First-principles data

- Mg grain-boundary diffusion in fcc Al along the Σ5 (210)[001] symmetric tilt boundary: PBEsol (remark: the same calculation in r2SCAN missed its lab check) segregation energy from the Al lattice interior, most stable bulk site as reference (negative = stable segregation) -0.34 eV